Calculated properties

Calculations on SnSi2Ge3 [I-4m2] (+3% biaxial strain in the (001) plane, other dimensions held) with DFT (LDA) yield a strain energy Es of 20.55 meV/atom and a mean in-plane stress (negative in compression) of 4.534 GPa.
With r2SCAN+rVV10, we obtain for trigonal elemental selenium a lowest q = 0 optical phonon frequency ν_opt (minus sign if imaginary) of 109.4 cm⁻¹.
Calculations on ordered KTa₀.₅Nb₀.₅O₃ [P4/mmm] (+3% shear strain between [110] and [001]) with PET-OMat-S (machine-learned potential) yield a strain energy Es of 3.401 meV/atom and a shearing stress of 2.761 GPa.
With MACE-MPA-0 (machine-learned potential), we obtain for K₆ZnS₄ [P6₃mc] (-1.5% uniaxial strain along [11-20]) a strain energy Es of 0.595 meV/atom and a σ_uniaxial (tensile > 0) of -0.413 GPa.
With DFT (PBE), we obtain for Ti2SiGe [Immm] a heat of formation of -0.48 eV atom⁻¹.
With DFT (PBE), we obtain for ordered Pt₂Ge₁.₅Si₁.₅ [P6̄m2] (+3% uniaxial strain along [11-20], other dimensions held) a density of states N(E) averaged over approximately EF ± 0.2 eV of 0.365 states/eV per atom, a strain energy Es of 8.013 meV/atom and a σ_uniaxial (tensile > 0) of 5.074 GPa.
Calculations on a 2D sheet of NbWS₂Se₂ (+0.75% biaxial strain in its plane) with DFT (PBE) yield an E_vac − EF of 5.61 eV.
Calculations on Al4PAs3 [I-42m] with PET-OMat-S (machine-learned potential) yield a heat of formation of -0.52 eV atom⁻¹.